r²SCAN run on nickel monosilicide (NiSi) (Pnma), Pt-C complex (substitutional Pt and off-center substitutional C on two Ni sites), MnP type structure, 96-site supercell, 3.40 Å apart, on lattice sites 3.85 Å apart, sharing 2 host neighbours, C beside 4 Si and 1 Ni finished: relaxation volume change ΔV_rel on pairing = 0.0 Å3, largest shift in position of any host atom = 0.61 angstrom, net Bader charge of platinum = -1.60 e, nearest Pt–Si separation = 2.38 angstrom, off-centre shift of platinum relative to its lattice site = 0.07 angstrom, net Bader charge of carbon = -2.57 e
r²SCAN run on Ru (P63/mmc), Si-N pair (Si on Ru's site and interstitial N), 96-site supercell, 1.70 Å apart, sharing no host neighbours, N beside 4 Ru finished: relaxation volume change ΔV_rel on pairing = 0.0 Å3, largest shift in position of any host atom = 0.14 angstrom, net Bader charge of silicon = 1.31 e, nearest Si–Ru separation = 2.35 angstrom, off-centre shift of silicon relative to its lattice site = 0.53 angstrom, net Bader charge of nitrogen = -1.43 e
r²SCAN run on iridium (Ir) (Fm-3m), Si-O complex (substitutional Si and off-center substitutional O on two Ir sites), 108-site supercell, 1.70 Å apart, on lattice sites 2.72 Å apart, sharing no host neighbours, O beside 2 Ir finished: relaxation volume change ΔV_rel on pairing = 0.5 Å3, largest shift in position of any host atom = 0.13 angstrom, net Bader charge of silicon = 1.62 e, nearest Si–Ir separation = 2.51 angstrom, off-centre shift of silicon relative to its lattice site = 0.26 angstrom, net Bader charge of oxygen = -1.19 e
r²SCAN run on Mo (Im-3m), W-H pair (W on Mo's site and interstitial H), 108-site supercell, 5.30 Å apart, sharing no host neighbours, H beside 4 Mo finished: relaxation volume change ΔV_rel on pairing = 0.0 Å3, largest shift in position of any host atom = 0.07 angstrom, net Bader charge of tungsten = -0.17 e, nearest W–Mo separation = 2.72 angstrom, off-centre shift of tungsten relative to its lattice site = 0.00 angstrom, net Bader charge of hydrogen = -0.53 e